r²SCAN run on interstitial B at the coincident interface between NiSi2(111) with Si termination and TiN(111) with N termination, 1 solute per 0.88 nm², 7:12 surface unit cell match, twist angle 10.9°, TiN strain -2.8% and -2.8% (remark: not checked against measurements; an idealized interface, with no sites tried inside the TiN) finished: most negative segregation energy from an interstitial site in bulk NiSi2 (negative if segregation is favoured) = -3.76 eV